Computed values

## adsorbed Cu cluster of size n = 6 on Ag(111), lowest heaped or upright form
r2SCAN+rVV10 results
minimum Cu-Cu interatomic distance in the cluster: 2.36 Å
shortest interatomic distance to Ag in the surface: 2.51 Å
Σq_Bader over the cluster atoms: 0.17 e
μ_spin(cluster), Hirshfeld: 0.0 μB
adhesion energy of the cluster to the support, without cluster relaxation energy (positive = attractive): 7.30 eV

## single gas-phase pair of neutral Se and Os atoms, lowest electronic state found, classical scattering by the repulsive part of the potential, by centre-of-mass energy
scalar-relativistic CCSD(T) results
remark: not checked against measurements
transport cross section at 100 eV: 4.74 Å²
transport cross section at 300 eV: 3.12 Å²
transport cross section at 1000 eV: 1.76 Å²
transport cross section at 3000 eV: 0.982 Å²

## diamond cubic Si (space group Fd-3m), Ga on Si's site next to interstitial Mn, in its lowest form at each charge
DD-r2SCAN results
relaxation volume of the defect with charge 0: 8.5 Å3
min. slope of formation energy vs. (001) biaxial tensile strain across orientational variants of the defect, charge 0: -74 meV/%
(dE_f/dε_∥)_max over orientations, (001) biaxial strain, tension positive, q = 0: -62 meV/%
rate of change of the formation energy with uniaxial-stress tensile strain along [110], q = 0, lowest value over orientations: -35 meV/%
highest slope of formation energy vs. tensile strain among defect orientations, uniaxial stress along [110], charge 0: -24 meV/%

## bare (001) face of TiSi2 in the C54 structure (Strukturbericht notation), reaction Hf(NMe2)4 → C8H23HfN4* + H* (by C-H scission; Hf(NMe2)4 = tetrakis(dimethylamido)hafnium) at a full inhibitor layer of butylphosphonic acid (bound by BuPO3H2 → PC4H10O3* + H*; 3.8 per nm²), 1.57 nm² cell, gas at 10 Pa
transition-state theory on optB88-vdW//r2SCAN+rVV10 results
remark: not checked against measurements; an unconfirmed saddle; assumes that the H is carried off; the slab has a lower form; with estimated vibrations
log10 of the net rate per site in s⁻¹ at 150 °C, ignoring competing reactions: -13.6
log10 of the net rate per site in s⁻¹ at 250 °C, ignoring competing reactions: -12.3
log10 of the net rate per site in s⁻¹ at 350 °C, ignoring competing reactions: -11.5